{"formula": "4H-InN (11-20)", "xc": "DFT (r2SCAN)", "surface energy [J/m2]": 1.52}
{"formula": "rubidium indium bromide RbInBr2", "sg": "Pnma", "xc": "r²SCAN with independent particles and HSE06's gap", "spread of the onset of absorption between polarisations [eV]": 2.70, "electronic permittivity by independent particles": 5.15, "limiting solar efficiency of a film 500 nm thick [%]": 28.2}
{"formula": "Tl3Ge3S2", "sg": "P-3m1", "xc": "hybrid DFT (HSE06)", "calculated least direct gap [eV]": 0.47}
{"formula": "MgAg2GeTe4", "sg": "I-42m", "xc": "hybrid DFT (HSE06)", "calculated least direct gap [eV]": 0.82, "density [g/cm³]": 5.32, "energy above competing phases [meV/atom]": 8}
{"formula": "BaPbV2O7", "sg": "Pc", "xc": "DD-r²SCANH with spin-orbit coupling", "excess of the least direct gap over the band gap by DD-r2SCANH [eV]": 0.03}
{"formula": "yttrium nickel hydride YNiH6", "sg": "R-3m", "xc": "DFT (r2SCAN)", "energy of formation [eV/atom]": -0.28}
{"formula": "Al3AgAs2Se2 (001)", "sg": "P-4m2", "xc": "DFT (r2SCAN)", "ionization energy [eV]": 5.49}
{"formula": "intermetallic CoBe3Al2", "sg": "P63/mmc", "xc": "DFT (PBEsol)", "shear modulus [GPa]": 91, "Young's modulus [GPa]": 224}
{"formula": "Ti7B10N2", "sg": "P-6m2", "xc": "phonons alone in r²SCAN, at 300 K", "mean free path of electrons at 300 K in r2SCAN, with any correction for spin-orbit coupling [nm]": 11.7, "phonon-limited resistivity at 300 K [μΩ cm]": 25.76}
{"formula": "K2BaBeI4Br2", "sg": "Cmc21", "xc": "DFT (r2SCAN)", "volume [Å³/atom]": 41.1}
{"formula": "intermetallic Ba5Pd4Cu4", "sg": "R-3m", "xc": "r²SCAN+rVV10", "exfoliation energy [meV/Å²]": 34.5, "exfoliation energy without the dispersion term [meV/Å²]": 25.6}
{"formula": "rock salt ZnO", "sg": "Fm-3m", "experiment": "ZnO (wurtzite, P63mc): band gap = 3.37 eV", "xc": "DD-RSH-CAM with spin-orbit coupling", "calculated band gap [eV]": 3.88}